Calculated properties

HSE run on wurtzite AlN [P6_3mc, no. 186], substitutional Co on the Al site (Co_Al), charge +1, spin 5/2, about C3v symmetry, nucleus: Co with 4 N at 1.90 Å, part of the defect and with the most spin (remark: transition-metal guests' couplings missed their lab check; the orbital term is left out, and may be large) finished: cobalt-59 hyperfine interaction tensor eigenvalue closest to zero = -138 MHz, ⁵⁹Co HFC principal value A_ii of intermediate magnitude = -141 MHz, ⁵⁹Co principal hyperfine coupling constant of largest magnitude = -141 MHz, ⁵⁹Co isotropic HFC constant (core-electron contribution) = -155 MHz